DFT results

an extra Li atom in organosilicate glass (SiCOH) with two methyl groups to three Si, charge +1, mean over cells by DD-PBE0 on r2SCAN geometries (remark: not checked against measurements; the glass is a bond-switching model) → effective migration barrier over 10 Å, measured from the lowest site 0.84 eV
an extra Mg atom in amorphous Al3O3N, charge +2, mean over cells by r2SCAN+rVV10 on r2SCAN geometries (remark: not checked against measurements; a learned potential made the glass; a lower path may be missing) → effective migration barrier over 10 Å, measured from the lowest site 2.62 eV
an extra Li atom in hydrogenated amorphous silicon, with 10% H, charge +1, mean over cells by HSE06 on r2SCAN geometries (remark: not checked against measurements; a learned potential made the glass; a saddle is unconfirmed) → effective migration barrier over 10 Å, measured from the lowest site 0.77 eV
an extra Cu atom in hydrogenated amorphous silicon carbonitride (SiCN:H) with 39% H, charge 0, mean over cells by HSE06 on r2SCAN geometries (remark: not checked against measurements; the glass is a bond-switching model) → effective migration barrier over 10 Å, measured from the lowest site 1.36 eV
interstitial Sb in amorphous Si2N2O, q = 0 e, averaged over the simulation cells by r2SCAN+rVV10 on r2SCAN geometries (remark: not checked against measurements; a learned potential made the glass; the guest binds to a flaw of the glass in some cells) → effective migration barrier over 10 Å, measured from the lowest site 3.97 eV
interstitial Al in amorphous Y2Si2O7, q = +3 e, averaged over the simulation cells by r2SCAN+rVV10 on r2SCAN geometries (remark: not checked against measurements; a learned potential made the glass; a lower path may be missing) → effective migration barrier over 10 Å, measured from the lowest site 4.55 eV
extra Zn atom in amorphous hydrogenated SiC (SiC:H) containing 42% H, q = 0 e, averaged over the simulation cells by DD-PBE0 on r2SCAN geometries (remark: not checked against measurements; the glass is a bond-switching model) → effective migration barrier over 10 Å, measured from the lowest site 2.25 eV
interstitial Cu in amorphous MgSiO3, q = 0 e, averaged over the simulation cells by r2SCAN+rVV10 on r2SCAN geometries (remark: not checked against measurements; a learned potential made the glass) → effective migration barrier over 10 Å, measured from the lowest site 1.63 eV
extra Mg atom in densified amorphous SiO2, q = +2 e, averaged over the simulation cells by HSE06 on r2SCAN geometries (remark: not checked against measurements; the glass is a bond-switching model) → effective migration barrier over 10 Å, measured from the lowest site 1.25 eV
interstitial Rh in amorphous SiO2, q = +1 e, averaged over the simulation cells by r²SCAN (remark: this method missed its lab check; a learned potential made the glass) → effective migration barrier over 10 Å, measured from the lowest site 0.66 eV
an extra Li atom in organosilicate glass (SiCOH) with CH2 as a quarter of its bridges, charge +1, mean over cells by r2SCAN+rVV10 on r2SCAN geometries (remark: not checked against measurements; the glass is a bond-switching model) → effective migration barrier over 10 Å, measured from the lowest site 0.66 eV
interstitial Cu in amorphous Nb2O5, q = +2 e, averaged over the simulation cells by r2SCAN+rVV10 on r2SCAN geometries (remark: not checked against measurements; a learned potential made the glass) → effective migration barrier over 10 Å, measured from the lowest site 1.29 eV
an extra Sb atom in amorphous SiO2, charge 0, mean over cells by r2SCAN+rVV10 on r2SCAN geometries (remark: not checked against measurements; a learned potential made the glass) → effective migration barrier over 10 Å, measured from the lowest site 1.62 eV
extra Cu atom in densified amorphous SiO2, q = +1 e, averaged over the simulation cells by HSE06 on r2SCAN geometries (remark: not checked against measurements; the glass is a bond-switching model) → effective migration barrier over 10 Å, measured from the lowest site 0.57 eV
an extra Li atom in amorphous ZrO2, charge +1, mean over cells by r2SCAN+rVV10 on r2SCAN geometries (remark: not checked against measurements; a learned potential made the glass) → effective migration barrier over 10 Å, measured from the lowest site 2.29 eV
Li_i in a-SiN:H ([H] = 20 at.%), q = +1 e, averaged over the simulation cells by r²SCAN (remark: not checked against measurements; the glass is a bond-switching model) → effective migration barrier over 10 Å, measured from the lowest site 1.14 eV
an extra Rb atom in amorphous Si3N4, charge +1, mean over cells by PBEsol on r2SCAN geometries (remark: not checked against measurements; a learned potential made the glass; the guest binds to a flaw of the glass in some cells; a lower path may be missing) → effective migration barrier over 10 Å, measured from the lowest site 6.66 eV
extra magnesium atom in CH2-bridged organosilicate glass (SiCOH) with a CH2 bridge fraction of 0.25, q = 0 e, averaged over the simulation cells by r²SCAN (remark: not checked against measurements; the glass is a bond-switching model; charge or spin leaves the guest in some cells; a lower path may be missing) → effective migration barrier over 10 Å, measured from the lowest site 2.35 eV
interstitial Cu in Si-rich a-SiN:H (13 at.% H), q = +1 e, averaged over the simulation cells by DD-PBE0 on r2SCAN geometries (remark: not checked against measurements; the glass is a bond-switching model) → effective migration barrier over 10 Å, measured from the lowest site 2.19 eV
interstitial Na in amorphous MgAl2O4, q = +1 e, averaged over the simulation cells by DD-PBE0 on r2SCAN geometries (remark: not checked against measurements; a learned potential made the glass) → effective migration barrier over 10 Å, measured from the lowest site 2.32 eV
interstitial Sn in amorphous AlN, q = +1 e, averaged over the simulation cells by DD-PBE0 on r2SCAN geometries (remark: not checked against measurements; a learned potential made the glass; charge or spin leaves the guest in some cells) → effective migration barrier over 10 Å, measured from the lowest site 4.57 eV
extra Na atom in amorphous SiOₓ with x = 1.75, q = +1 e, averaged over the simulation cells by r2SCAN+rVV10 on r2SCAN geometries (remark: not checked against measurements; the glass is a bond-switching model) → effective migration barrier over 10 Å, measured from the lowest site 0.65 eV
interstitial Y atom in OSG (SiCOH) with two methyl groups per three Si atoms, q = +1 e, averaged over the simulation cells by PBEsol on r2SCAN geometries (remark: not checked against measurements; the glass is a bond-switching model; charge or spin leaves the guest in some cells; a lower path may be missing; an electronic state is unsure; a saddle is unconfirmed) → effective migration barrier over 10 Å, measured from the lowest site 4.24 eV
interstitial Co in amorphous Si2N2O, q = +1 e, averaged over the simulation cells by r²SCAN (remark: not checked against measurements; a learned potential made the glass; the guest binds to a flaw of the glass in some cells) → effective migration barrier over 10 Å, measured from the lowest site 1.61 eV
K_i in a-SiN:H ([H] = 20 at.%), q = +1 e, averaged over the simulation cells by HSE06 on r2SCAN geometries (remark: not checked against measurements; the glass is a bond-switching model; the guest binds to a flaw of the glass in some cells) → effective migration barrier over 10 Å, measured from the lowest site 1.93 eV
interstitial Na in amorphous LaAlO3, q = +1 e, averaged over the simulation cells by PBEsol on r2SCAN geometries (remark: not checked against measurements; a learned potential made the glass) → effective migration barrier over 10 Å, measured from the lowest site 1.79 eV
an extra Al atom in amorphous Si4O5N2, charge 0, mean over cells by r2SCAN+rVV10 on r2SCAN geometries (remark: not checked against measurements; a learned potential made the glass; charge or spin leaves the guest in some cells; a lower path may be missing) → effective migration barrier over 10 Å, measured from the lowest site 3.68 eV
extra Zn atom in densified amorphous SiO2, q = 0 e, averaged over the simulation cells by r2SCAN+rVV10 on r2SCAN geometries (remark: not checked against measurements; the glass is a bond-switching model) → effective migration barrier over 10 Å, measured from the lowest site 1.70 eV
ordinary-density a-SiO2 from a bond-switching model, with one extra Al atom, q = 0 e, averaged over the simulation cells by HSE06 on r2SCAN geometries (remark: not checked against measurements; the glass is a bond-switching model) → effective migration barrier over 10 Å, measured from the lowest site 2.64 eV
interstitial Ru in amorphous Si3N4, q = 0 e, averaged over the simulation cells by r²SCAN (remark: not checked against measurements; a learned potential made the glass; the guest binds to a flaw of the glass in some cells) → effective migration barrier over 10 Å, measured from the lowest site 3.89 eV
Mg_i in a-Si:H ([H] = 10 at.%), q = 0 e, averaged over the simulation cells by HSE06 on r2SCAN geometries (remark: not checked against measurements; a learned potential made the glass; a saddle is unconfirmed; may be too low, as a lower state was found) → effective migration barrier over 10 Å, measured from the lowest site 2.13 eV
interstitial Na atom in OSG (SiCOH) with two methyl groups per three Si atoms, q = +1 e, averaged over the simulation cells by r²SCAN (remark: not checked against measurements; the glass is a bond-switching model) → effective migration barrier over 10 Å, measured from the lowest site 0.80 eV